Computed values

Crystal	Space group	Theory	Result
SrNiSi	P213, #198	r²SCAN	imaginary part of the interband dielectric function at 3 eV 6.8; imaginary part of the interband dielectric function at 5 eV 5.2
CsBiCuTe3	P21/m, #11	r²SCAN+rVV10	number of electrons in occupied 5p states per Cs atom 6.0; Cs 5p-band center vs. EF (occupied states) -8.67 eV; number of electrons in occupied 6s states per Bi atom 1.9; Bi 6s-band center vs. EF (occupied states) -10.48 eV; number of electrons in occupied 6p states per Bi atom 2.5; number of electrons in occupied 3d states per Cu atom 9.7
NiReF6	R-3, #148	r²SCAN+U	electron density-of-states effective mass 9.6 m0; effective DOS Nc (T = 300 K) 7.5e+20 cm⁻³; energy offset of the next same-spin conduction band 0.01 eV; energy offset to the CBM of the other spin channel 0.36 eV; hole effective mass 24 m0; valence-band density-of-states effective mass 19 m0
Sr2ZnNi2(PO4)4	P1, #1	r²SCAN+U	C11 130 GPa; C12 53.5 GPa; C13 44.1 GPa; C22 107 GPa; C23 56.9 GPa; C33 121 GPa